Simulation summary

Q: What does PET-OMAD-S (machine-learned potential) give for InAlAsSb (R3m)?
A: The volume is 28.4 Å³ per atom.

Q: What does rev-vdW-DF2 give for tetragonal Cd$_{2}$Pd (I4/mmm, No. 139)?
A: The volume is 18.5 Å³ per atom.

Q: What does CHGNet 0.3.0 (machine-learned potential) give for ZrTaNbN3 (C2/c) (+0.5% uniaxial strain along [001])?
A: The energy relative to the unstrained cell is 0.066 meV/atom and the uniaxial stress, positive in tension is 0.335 GPa.

Task: estimate the GGA-PBEsol result for monoclinic TaW$_{2}$Ge$_{3}$Si$_{3}$ (Cm, No. 8).
Answer: mean distance from the Ta site to its 10 nearest neighbours 2.694 Å

Q: What does LDA give for tetragonal Sr$_{2}$TiNbO$_{6}$ (P4/mmm, No. 123) (+0.8% (100) biaxial strain)?
A: The calculated band gap is 0.00 eV.

Q: What does GGA-PBE give for LaMnCo (Imma) (-3% biaxial strain in the (001) plane)?
A: The lattice constant a is 5.238 Å, the lattice constant b is 5.270 Å, the lattice constant c is 7.373 Å, the density is 8.249 g/cm³, the mean distance to the nearest neighbour is 2.754 Å and the shortest distance from La to its first shell of neighbours is 3.028 Å.

Q: What does LAK give for trigonal Li$_{2}$MnN$_{2}$ (P$\bar{3}$m1, No. 164) (ε_[1$\bar{1}$00] = -0.75%, uniaxial)?
A: The volume is 8.4 Å³ per atom.

Task: estimate the PET-OMat-S (machine-learned potential) result for monoclinic BaSr$_{2}$Sn$_{3}$O$_{6}$ (C2, No. 5) (-1.2% (001) biaxial strain).
Answer: volume 18.5 Å³ per atom

Q: What does r²SCAN give for tetragonal manganese telluride (I$\bar{4}$m2, No. 119) (at a pressure of 3 GPa)?
A: The largest spin moment on one atom is 4.202 μB.
Experiment gives MnTe (NiAs type, P63/mmc) at ambient pressure an ordered moment of 5 μB (for Mn).

Task: estimate the GGA-PBEsol result for HgBi2 (Fmmm).
Answer: formation energy 0.04 eV per atom

Task: estimate the LDA result for LiF (Fm-3m) (at 2.5 GPa).
Answer: calculated smallest direct gap 9.426 eV
In the lab, LiF (Fm-3m) at ambient pressure shows a band gap of 14.2 eV (bulk).

Q: What does HSE06@PBE give for a freestanding sheet of GeSb$_{2}$SeTe$_{3}$ (biaxial strain ε$_{∥}$ = +1%)?
A: The calculated band gap is 1.02 eV.

Task: estimate the LDA (VWN) result for cubic Zn$_{3}$Bi$_{2}$ (Pn$\bar{3}$m, No. 224) (remark: doubtful).
Answer: density of states within about 0.2 eV of the Fermi level 0.291 states/eV per atom

Task: estimate the GGA-PBE result for a sheet of Sn2Ge2Se5S3.
Answer: hole mass (harmonic mean over directions) 0.351 m_e

Task: estimate the GGA-PBEsol result for orthorhombic ordered LaNiGa$_{1.5}$Al$_{0.5}$ (Amm2, No. 38) (-1.5% (010) biaxial strain).
Answer: density of states within about 0.2 eV of the Fermi level 0.690 states/eV per atom, energy relative to the unstrained cell 5.890 meV/atom and mean in-plane stress, positive in tension -3.119 GPa

Task: estimate the AM05 result for trigonal HgSbSe$_{2}$ (P3m1, No. 156).
Answer: density of states within about 0.2 eV of the Fermi level 0.448 states/eV per atom and mean Fermi velocity 4.093 10⁵ m/s